Computed values

YSc4Al3N8 (#6) by PBE (remark: doubtful: it includes the strain energy of another functional's geometry) -> ΔE_f -1.49 eV per atom
Si7Ge6Sn (#8), Al_Si (site 6 of 7), 1 of 21 replaced by PBE -> lattice parameter a 6.949 Å, b 4.011 Å, c lattice constant 23.10 Å, average distance from the dopant site to its 4 nearest neighbors 2.485 Å, volume change per atom 0.371 %
BaSr2TiMoO8 (#160) by PBEsol -> volume per atom 15.4 Å³/atom
3R-moly disulfide (#160), nanosheet, 1L nanosheet by PBE0@PBE -> calculated bandgap energy 2.96 eV